GaAl2P2As (Imm2) was studied in GLLB-SC, where its calculated lowest direct bandgap equals 2.675 eV.
Ga6Ni2Co (P-3m1) was studied in MACE-MPA-0 (machine-learned potential), where its K0 equals 97 GPa.
The (11-20) surface of BaZnOS (P3m1) (4.0 Å film) was studied in GGA-PBEsol, where its calculated lowest direct bandgap equals 2.622 eV.
MnSr3N3 (P63/m) was studied in PBEsol+DMFT, where its largest persistent d-electron local moment in the paramagnet equals 1.784 μB and its instantaneous d-shell moment (maximum over sites) equals 2.332 μB.
The (11-20) surface of BaSrAg2Zn2 (P-3m1) (9.2 Å film) was studied in optB88-vdW, where its calculated energy band gap equals 0.00 eV.
A Si atom occupying an As lattice site (site 2 of 2) in Ga2InP2As (P3m1) (on 1 of 6 sublattice sites) was studied in HSE, where its substitution energy equals 1.95 eV.
Within GGA-PBEsol, the (110) Ni3Pd surface (P4/mmm) (film 5.5 angstroms in thickness) is found to have an average nearest-neighbor distance of 2.415 Å, a vertical distance between the film's topmost and bottommost nuclei of 3.904 Å and a shortest interatomic distance d_min of 2.348 Å.
A Se atom occupying a Te lattice site in PdTe2O5 (C2/c) (on 1 of 8 sublattice sites) was studied in r²SCAN, where its length of lattice vector a equals 12.49 Å, its lattice constant b equals 5.493 Å, its lattice parameter c equals 7.542 Å, its ⟨d⟩ from the doped site to its 3 NNs equals 1.717 Å and its ΔV_atom/V_atom equals -0.199 %.